{"compound": "monoclinic LaFeC₂", "space_group": "Cc", "method": "HSE", "net moment [μB per atom]": 0.4}